Q: What does r²SCAN+U give for K2Mn3(SO4)3(OH)2·2H2O (Cmc21)?
A: The mean Bader charge (K) is 0.90 e, the mean Bader charge (Mn) is 1.60 e, the mean Bader charge (H) is 0.62 e, the mean Bader charge (S) is 4.07 e and the mean Bader charge (O) is -1.41 e.

Task: estimate the r2SCAN result for PdBa (P63/mmc, hexagonal).
Answer: unscreened plasma energy of free electrons 2.03 eV, least unscreened plasma energy over polarisations 1.95 eV, lowest plasmon 8.23 eV, sunlight absorbed by an opaque piece 56 %, daylight through a 10 nm film 45 % and width of hyperbolic range 0.00 eV